{"formula": "EuIn₂₃As₈Se₂₃Br (110)", "sg": "#8", "xc": "r2SCAN+rVV10", "specific surface energy [J/m^2]": 0.6}
{"formula": "TaZnGa₂ (110)", "sg": "#119", "xc": "r²SCAN", "specific surface energy [J/m^2]": 1.6}
{"formula": "NiGa₁₆TiSn₆O₄₀ (02-1)", "sg": "#1", "case": "ISPIN = 1", "xc": "r²SCAN", "specific surface energy [J/m^2]": 1.0}
{"formula": "CsIn₂GaSb₂Te₂ (001)", "sg": "#119", "xc": "r2SCAN+rVV10", "remark": "may be polar", "specific surface energy [J/m^2]": 0.7}
{"formula": "GdBi₇In₈S₂₄ (100)", "sg": "#8", "xc": "r²SCAN", "specific surface energy [J/m^2]": 0.2}
{"formula": "V₄AlC₃ MAX phase (10-11)", "xc": "r²SCAN", "specific surface energy [J/m^2]": 2.4}
{"formula": "LiMnSe2", "sg": "I-42d", "case": "(101) surface", "xc": "r²SCAN", "specific surface energy [J/m^2]": 0.4}
{"formula": "Fe4GaB4", "sg": "Immm", "case": "(010) surface", "xc": "r²SCAN", "specific surface energy [J/m^2]": 1.5}
{"formula": "monoclinic aluminum orthoniobate (001)", "xc": "r²SCAN", "specific surface energy [J/m^2]": 0.9}
{"formula": "ZrBeSi", "sg": "P63/mmc", "case": "(11-24) surface", "xc": "r²SCAN", "specific surface energy [J/m^2]": 2.2}
{"formula": "MnTi₃Te₆ (0001)", "sg": "#148", "xc": "r²SCAN", "specific surface energy [J/m^2]": 0.3}
{"formula": "Cs2Ti2O5", "sg": "C2/m", "case": "(001) surface", "xc": "r²SCAN", "specific surface energy [J/m^2]": 0.2}
{"formula": "ScPt2Al", "sg": "Fm-3m", "case": "(111) surface", "xc": "r²SCAN", "specific surface energy [J/m^2]": 1.5}
{"formula": "CuCoO₂ (10-11)", "sg": "#194", "case": "ISPIN = 1", "xc": "r2SCAN+U", "specific surface energy [J/m^2]": 1.8}
{"formula": "AgZn2AlO4", "sg": "Pmn21", "case": "(010) surface", "xc": "r²SCAN", "specific surface energy [J/m^2]": 0.9}
{"formula": "YHf₂Re₆ (112)", "sg": "#141", "xc": "r²SCAN", "specific surface energy [J/m^2]": 2.9}